DFT results

Ba₄InP₄ (P4₂/nmc, no. 137) | r²SCAN+rVV10 (remark: metallic, and in good metals electrons carry most of the heat) | bulk-to-shear modulus ratio 2.58 | longitudinal wave speed cL 3.83 km s⁻¹ | shear wave velocity 1.94 km s⁻¹ | Debye-averaged speed of sound 2.17 km s⁻¹ | Debye characteristic temperature 202 K | κ_min 0.42 W/m·K
BaMg₄Zn₄ (P4₂/nmc, no. 137) | r²SCAN | Ba 5d PDOS at EF (states/eV/Ba atom) 1.13 | Zn 3d PDOS at EF (states/eV/Zn atom) 0.005
Au₅GaMg₂ (Pbam, no. 55) | r²SCAN | n(Au 5d) per atom summed over filled states 9.7 | mean energy of the filled gold 5d states measured from the Fermi level -5.05 eV | n(Ga 4s) per atom summed over filled states 1.4 | mean energy of the filled gallium 4s states measured from the Fermi level -7.04 eV | n(Ga 4p) per atom summed over filled states 2.8 | mean energy of the filled gallium 4p states measured from the Fermi level -4.32 eV
Au₂Ba₂Bi (Immm, no. 71) | r²SCAN+rVV10 | imaginary part of the interband dielectric function at 0.5 eV 17 | imaginary part of the interband dielectric function at 0.75 eV 12 | imaginary part of the interband dielectric function at 1 eV 10 | imaginary part of the interband dielectric function at 1.25 eV 15 | imaginary part of the interband dielectric function at 1.5 eV 19 | imaginary part of the interband dielectric function at 2 eV 15